DFT results

DD-PBE0 on HSE06 geometries gives the Au-Ge pair (Au_Si–Ge_Si) in diamond cubic Si (space group Fd3̄m) (charge +1, spin 1, about Cs symmetry, nucleus: Si with 4 Si at 2.34 to 2.36 Å, 3.88 Å from the atom with the most spin, mean of 2 alike) (remark: the ground state is unsure; the isotropic part lacks core polarization) an isotropic ²⁹Si hyperfine coupling a of -4.60 MHz and an axial ²⁹Si hyperfine coupling b (A∥ = a + 2b) of -2.08 MHz.
DD-PBE0 on HSE06 geometries gives a Ru substitutional on Si (Ru_Si) in 3C-SiC (space group F4̄3m) (3C polytype, charge +1, spin 1/2, about D2d symmetry, nucleus: Si with 4 C at 1.88 to 1.92 Å, 3.11 Å from the atom with the most spin, mean of 4 alike) (remark: the isotropic part lacks core polarization) an isotropic ²⁹Si hyperfine coupling a of -35.0 MHz and an axial ²⁹Si hyperfine coupling b (A∥ = a + 2b) of -4.65 MHz.